Calculations on H₂O₂* → OOH* + H* on Cp-precovered Ir(111) (1.9 Cp/nm²) (1.61 nm² cell) with harmonic transition-state theory on optB88-vdW//rev-vdW-DF2 (remark: the same calculation in rev-vdW-DF2 missed its lab check on clean surfaces' barriers; an adsorbed state may be short-lived; the layer has a lower arrangement that the search missed) yield a log10(k_rev/s⁻¹) at 300 °C, per site at unit coverages of 6.6.